Simulation summary

gas-phase dissociative ionization e⁻ + TiMeCl → TiCl + CH3⁺ + 2 e⁻ by B2GP-PLYP-D3(BJ)//ωB97X-D3(BJ) (remark: not checked against measurements) → thermochemical threshold energy at 0 K 12.47 eV
the gas-phase ion-pair formation e⁻ + Rh(CO)(NH3) → Rh(NH3)⁻ + CO⁺ + e⁻ by PBE0-D3(BJ)//ωB97X-D3(BJ) (remark: not checked against measurements) → thermochemical threshold energy at 0 K 16.43 eV
gas-phase dissociative ionization e⁻ + TaCl5(PMe3) → TaCl4(PMe3) + Cl⁺ + 2 e⁻ by r2SCAN-D4//ωB97X-D3(BJ) (remark: not checked against measurements) → thermochemical threshold energy at 0 K 16.87 eV
gas-phase dissociative ionization e⁻ + BH(NMe2) → BH⁺ + NMe2 + 2 e⁻ by PBE0-D3(BJ)//ωB97X-D3(BJ) (remark: not checked against measurements) → thermochemical threshold energy at 0 K 14.42 eV
gas-phase dissociative ionization e⁻ + toluene → C7H7 (SMILES Cc1[c]cccc1) + H⁺ + 2 e⁻ by PBE0-D3(BJ)//ωB97X-D3(BJ) → thermochemical threshold energy at 0 K 18.28 eV
ReF4⁻ formation by electron attachment to gas-phase ReOF4 with loss of a neutral oxygen atom by PBE0-D3(BJ)//ωB97X-D3(BJ) (remark: not checked against measurements; a ground state's spin is unsure) → thermochemical threshold energy at 0 K 3.22 eV
gas-phase dissociative ionization e⁻ + Nb(OEt)5 → Nb(OEt)4⁺ + OEt + 2 e⁻ by PBE0-D3(BJ)//ωB97X-D3(BJ) (remark: not checked against measurements; a structure keeps a stray imaginary mode) → thermochemical threshold energy at 0 K 8.39 eV
gas-phase dissociative ionization e⁻ + SiCl2(NMe2)2 → SiCl2(NMe2)⁺ + NMe2 + 2 e⁻ by B2GP-PLYP-D3(BJ)//ωB97X-D3(BJ) (remark: not checked against measurements) → thermochemical threshold energy at 0 K 10.76 eV
electron-impact fragmentation of WOF4(AsH3) gas into the cation WF4(AsH3)⁺ and the atomic anion O⁻ by r2SCAN-D4//ωB97X-D3(BJ) (remark: not checked against measurements) → thermochemical threshold energy at 0 K 13.51 eV
the gas-phase dissociative electron attachment e⁻ + SiH3(NC4H8) → SiH3 + NC4H8⁻, ligand: pyrrolidino by r2SCAN-D4//ωB97X-D3(BJ) (remark: not checked against measurements) → thermochemical threshold energy at 0 K 2.94 eV
gas-phase ion-pair formation e⁻ + SiH2(nBu) → SiH2⁻ + nBu⁺ (rearranged) + e⁻ by r2SCAN-D4//ωB97X-D3(BJ) (remark: not checked against measurements) → thermochemical threshold energy at 0 K 8.47 eV
the gas-phase dissociative ionization e⁻ + SnH2(CF3) → SnH2 + CF3⁺ + 2 e⁻ by B2GP-PLYP-D3(BJ)//ωB97X-D3(BJ) (remark: not checked against measurements) → thermochemical threshold energy at 0 K 10.67 eV